Computed values

[rev-vdW-DF2] Rh deposition via Rh(CH2CHCH2)3(g) + 3/4 (CH3)3CNH2(g) → Rh(s) + 45/16 CH3C(CH2)CH3(g) + 3/4 HCN(g) (remark: this method missed its lab check, putting depositions too far uphill): ZPE-uncorrected reaction energy (electronic energies only) = -0.72 eV, reaction Gibbs energy at 200 °C with all gaseous species at partial pressures of 1 bar = -2.39 eV, reaction Gibbs energy at 300 °C with all gaseous species at partial pressures of 1 bar = -2.72 eV, reaction Gibbs energy at 400 °C with all gaseous species at partial pressures of 1 bar = -3.04 eV